Simulation summary

a NH-decorated O vacancy near the interface of amorphous HfO2 on a WS2 monolayer (z = 1.1 Å into amorphous HfO2, with z = 0 at interface 1) was studied in TASK (remark: one site in one model; a metastable level in HSE06; the passivant doesn't stay bonded at the defect; the same calculation in HSE06 missed its lab check), where its CTL (+2/+1) referenced to the VBM of single-layer WS2 equals 1.43 eV.